Simulation summary

| compound | system | theory | remark | bond length Mo-O [Å] | shortest bond length Mo-Mo [Å] | longest bond length Mo-Mo [Å] | bond length Mo-N (to the adsorbate) [Å] |
|---|---|---|---|---|---|---|---|
| Mo(110)-(2×1) with 0.5 ML of O in threefold hollow sites | surface Mo atom (bonded to O and 10 Mo, and to N of the adsorbate; 1.2 Å below the adsorbate-free surface's top heavy atom; one of 2 alike) beside intact adsorbed N2O, at a coverage of 0.89/nm² | r2SCAN+rVV10 | at best metastable, as a reacted form is lower | 2.04 | 2.54 | 3.50 | 2.05 |